Computed values

Task: estimate the PET-OMAD-S (machine-learned potential) result for Cd2ZnSe3 [Cm].
Answer: highest Gamma-point phonon wavenumber of the calculated cell 217.1 cm^-1

Q: What does DFT (LDA) give for ordered Mg0.5Zn0.5KHF2 [No. 139]?
A: The highest Gamma-point phonon wavenumber of the calculated cell is 1773 cm^-1.

Q: What does PET-OMat-S (machine-learned potential) give for Cu$_6$Tl$_2$Se$_3$S [Cm]?
A: The highest Gamma-point phonon wavenumber of the calculated cell is 280.9 cm^-1.

Q: What does DFT-r2SCAN give for Sr2CaS3 [P-3m1]?
A: The highest Gamma-point phonon wavenumber of the calculated cell is 293.1 cm^-1.

Q: What does DFT-PBEsol give for Au3TlTiS4 [P-43m]?
A: The highest Gamma-point phonon wavenumber of the calculated cell is 395.0 cm^-1, the Poisson's ratio from the Hill-averaged bulk and shear moduli is 0.407, the longitudinal wave velocity of the polycrystalline aggregate is 3.065 km/s, the polycrystalline transverse sound velocity is 1.216 km/s and the Debye characteristic temperature from elastic data is 142.4 K.

Q: What does PET-OMat-S (machine-learned potential) give for GaPTe3Se [P1]?
A: The highest Gamma-point phonon wavenumber of the calculated cell is 378.6 cm^-1.

Q: What does DFT-PBEsol give for dizinc stannate (Zn$_2$SnO$_4$) [I-42d]?
A: The highest Gamma-point phonon wavenumber of the calculated cell is 644.2 cm^-1.

Q: What does MACE-MPA-0 (machine-learned potential) give for Al$_2$PtRu [P4/mmm]?
A: The highest Gamma-point phonon wavenumber of the calculated cell is 314.7 cm^-1.

Q: What does DFT-r2SCAN give for FeO2 [P42nm] (+0.8% uniaxial strain along [100])?
A: The highest Gamma-point phonon wavenumber of the calculated cell is 776.4 cm^-1, the largest atomic spin magnetic moment is 1.717 Bohr magnetons, the strain energy per atom is 0.280 meV atom⁻¹ and the stress along the uniaxial loading direction (positive for tension) is 1.257 GPa.

Task: estimate the DFT-r2SCAN result for CrFe5Ir2N2 [I4/mmm] (remark: doubtful: the cells may be in different spin or electronic states, so their differences needn't come from the stated change).
Answer: highest Gamma-point phonon wavenumber of the calculated cell 657.1 cm^-1

Q: What does EAM (force field) give for PdPt$_2$Co [P-1]?
A: The highest Gamma-point phonon wavenumber of the calculated cell is 238.5 cm^-1.

Q: What does DFT-PBEsol give for AlCoIrTa [R3m] (-1% (110) biaxial strain)?
A: The highest Gamma-point phonon wavenumber of the calculated cell is 317.4 cm^-1, the largest atomic spin magnetic moment is 1.265 Bohr magnetons, the strain energy per atom is 3.447 meV atom⁻¹ and the average in-plane normal stress (+ tensile, − compressive) is -4.002 GPa.

Task: estimate the SevenNet-l3i5 (machine-learned potential) result for Li2AgSO4F [P-42m].
Answer: highest Gamma-point phonon wavenumber of the calculated cell 1011 cm^-1

Q: What does PET-OMAD-S (machine-learned potential) give for Ga$_2$ZrLuLa [F222]?
A: The highest Gamma-point phonon wavenumber of the calculated cell is 208.4 cm^-1 and the alloy formation enthalpy from the I4/mmm parent compounds LaLu$_2$Ga$_2$ and LaZr$_2$Ga$_2$ is 62.29 meV atom⁻¹.

Q: What does SevenNet-l3i5 (machine-learned potential) give for Ni$_3$CoMn [Cm]?
A: The highest Gamma-point phonon wavenumber of the calculated cell is 346.3 cm^-1.

Task: estimate the DFT-PBEsol result for InCs$_3$Cl$_6$ [R-3].
Answer: highest Gamma-point phonon wavenumber of the calculated cell 266.6 cm^-1

Task: estimate the r2SCAN+D3(BJ) result for CaFCl [R-3m].
Answer: highest Gamma-point phonon wavenumber of the calculated cell 361.4 cm^-1

Q: What does SevenNet-0 (machine-learned potential) give for GaKTe$_2$ [I4/mcm]?
A: The highest Gamma-point phonon wavenumber of the calculated cell is 201.2 cm^-1.

Task: estimate the rev-vdW-DF2 result for 1T-ZrS2 [P-3m1].
Answer: highest Gamma-point phonon wavenumber of the calculated cell 320.2 cm^-1

Task: estimate the DFT-PBEsol result for zinc-blende GaSb [F-43m].
Answer: highest Gamma-point phonon wavenumber of the calculated cell 218.6 cm^-1

Task: estimate the SevenNet-0+D3(BJ) (machine-learned potential) result for AsPO2F2 [P1].
Answer: highest Gamma-point phonon wavenumber of the calculated cell 810.2 cm^-1

Q: What does DFT-PBEsol give for GaIn$_2$P$_2$Sb [P1]?
A: The highest Gamma-point phonon wavenumber of the calculated cell is 343.0 cm^-1.

Task: estimate the DFT-PBEsol result for Cs2SnPbSb2 [Pm].
Answer: highest Gamma-point phonon wavenumber of the calculated cell 153.9 cm^-1 and alloy formation enthalpy from the P3m1 parent compounds CsSnSb and CsPbSb 0.696 meV atom⁻¹

Task: estimate the PET-MAD-S 1.6 (machine-learned potential) result for AlY$_3$Se$_2$ [C2/m].
Answer: highest Gamma-point phonon wavenumber of the calculated cell 309.0 cm^-1